| Formula | Space group | Theory | Remark | E_onset (direct absorption, α = 1/μm) [eV] | Calculated absorption onset energy minus bandgap [eV] | E_onset (direct absorption, α = 10/μm) [eV] | Direct contribution to the absorption coefficient at 589 nm [per μm] | Ideal solar cell efficiency η (thickness L = 0.5 μm, direct absorption) [%] |
|---|---|---|---|---|---|---|---|---|
| Cs5TlBr6 | C2/m | r2SCAN+rVV10 shifted to the HSE06 gap | - | 5.23 | 0.01 | 5.32 | 0.00 | 0.0 |
| CuIn2F8 | C2/m | r2SCAN shifted to the HSE06 gap | - | 4.75 | 0.27 | 4.84 | 0.00 | 0.0 |
| KBOF2 | P2_1/c | r2SCAN shifted to the HSE06 gap | - | 8.83 | 0.73 | 10.37 | 0.00 | 0.0 |
| C11H14N2O4 | P2_1 | r2SCAN+rVV10 shifted to the HSE06 gap | - | 2.89 | 0.00 | 2.91 | 0.00 | 4.4 |
| Ga2ZrBr4Cl2 | C2/m | r2SCAN+rVV10 shifted to the HSE06 gap | - | 3.44 | 0.36 | 3.53 | 0.00 | 1.5 |
| CsSrPuBr6 | P-31c | r2SCAN+rVV10 shifted to the HSE06 gap | - | 5.51 | 1.95 | 6.21 | 0.00 | 0.1 |
| Sr2BiTaO6 | C2/m | r2SCAN shifted to the HSE06 gap + spin-orbit coupling | - | 3.06 | 0.21 | 3.45 | 0.00 | 3.7 |
| Ca(ClO4)2·4H2O | P-1 | r2SCAN+rVV10 shifted to the HSE06 gap | - | 8.33 | 0.65 | 9.17 | 0.00 | 0.0 |
| C21H14ClNO | P-1 | r2SCAN+rVV10 shifted to the HSE06 gap | - | 3.44 | 0.00 | 3.47 | 0.00 | 1.5 |
| CrGeSbO6 | P42nm | r2SCAN+U shifted to the HSE06 gap | - | 4.64 | 0.88 | 5.45 | 0.00 | 0.0 |
| ν-dysprosium borate | - | r2SCAN shifted to the HSE06 gap | 4f levels left out | 7.50 | 0.23 | 7.91 | 0.00 | 0.0 |
| C22H16Cd3N30S6 | P-1 | r2SCAN+rVV10 shifted to the HSE06 gap | - | 4.73 | 0.17 | 4.99 | 0.00 | 0.0 |
| SrEr2O4 | Pnma | r2SCAN shifted to the HSE06 gap | 4f levels left out | 6.03 | 0.70 | 6.45 | 0.00 | 0.0 |
| NiRe2O8·4H2O | P-1 | r2SCAN+U+rVV10 shifted to the HSE06 gap | - | 4.90 | 0.19 | 5.30 | 0.00 | 0.0 |
| NaCaAlCl6 | P312 | r2SCAN+rVV10 shifted to the HSE06 gap | - | 6.20 | 0.27 | 7.04 | 0.00 | 0.0 |
| Dy3Si2O6Cl5 | C2/m | r2SCAN shifted to the HSE06 gap | 4f levels left out | 6.48 | 0.26 | 6.80 | 0.00 | 0.0 |
| C18H16O3 | P-1 | r2SCAN+rVV10 shifted to the HSE06 gap | - | 4.21 | 0.01 | 4.24 | 0.00 | 0.0 |
| TlCeBr4 | C2/c | r2SCAN+U shifted to the HSE06 gap | - | 5.15 | 0.92 | 6.28 | 0.00 | 0.0 |
| AcCoF6 | C2/m | r2SCAN+U shifted to the HSE06 gap | - | 4.30 | 0.09 | 5.01 | 0.00 | 0.0 |
| MgMn2Sb4O12 | P1 | r2SCAN+U shifted to the HSE06 gap | - | 3.29 | 0.58 | 3.68 | 0.00 | 2.6 |
| BaZnSbF7 | P21/c | r2SCAN shifted to the HSE06 gap | - | 5.96 | 0.06 | 6.00 | 0.00 | 0.0 |
| SrScF5 | Immm | r2SCAN shifted to the HSE06 gap | - | 9.41 | 0.40 | 9.46 | 0.00 | 0.0 |
| ZnCoCl4 | C222_1 | r2SCAN+U+rVV10 shifted to the HSE06 gap | - | 4.65 | 0.16 | 4.82 | 0.00 | 0.0 |
| RbHgSbCl6 | P312 | r2SCAN+rVV10 shifted to the HSE06 gap | - | 3.71 | 0.31 | 4.54 | 0.00 | 0.3 |